formula; system; method; shortest I-Ir distance (adsorbate I, surface Ir) [Å]
atomic I adsorbed on Ir(111) precovered with 2.5 Me-amd per nm²; 1.61 nm² cell, Me-amd: N,N'-dimethylacetamidinate; rev-vdW-DF2; 2.74